- CdKRbTe2 (space group I-4m2, #119): PET-MAD-S 1.6+D3(BJ) (machine-learned potential) (remark: without LO-TO splitting) top optical phonon 208 cm⁻¹